{"formula": "MnFe₂Co₂", "sg": "Cmcm", "xc": "DFT (PBE)", "magnetic moment [μB/atom]": 0.0}
{"formula": "FeS", "sg": "Pnma", "xc": "r2SCAN meta-GGA", "maximum atomic magnetic moment μ_max [Bohr magnetons]": 3.13, "spontaneous magnetization [T]": 0.00, "magnitude of the spin polarisation of the Fermi-level density of states [%]": 0.0, "energy gain of the FM state over the most stable alternative spin configuration [meV per magnetic atom]": -195.5, "expt.": "FeS (hexagonal): ordered moment 4 μB (for Fe, neutron diffraction)"}
{"formula": "MnNbF6", "sg": "P-1", "xc": "r2SCAN+U+rVV10", "calculated density [g/cm3]": 3.96, "energy relative to competing phases [meV/atom]": 1}
{"formula": "ordered In₀.₅Ga₀.₅Te", "sg": "C2/m", "xc": "r2SCANh", "magnetic moment [μB/atom]": 0.0}